| formula | space group | method | remark | energy of mixing from TiRh2 and TiAu2 in the Cmmm structure [meV/atom] |
|---|---|---|---|---|
| monoclinic Ti2Rh3Au | P2/m | HISS | doubtful: the cell and its end members may not have kept one structure | 16.15 |